Within DD-RSH-CAM, rock-salt gallium mononitride (+1.5% (110) biaxial strain) is found to have a calculated smallest direct gap of 3.830 eV. In experiments on unstrained GaN (2H, P63mc), the band gap is 3.4 eV.
Within PBEsol+D3(BJ), Ca2MgO3 (space group P-3m1) is found to have a volume of 11.9 Å³/atom.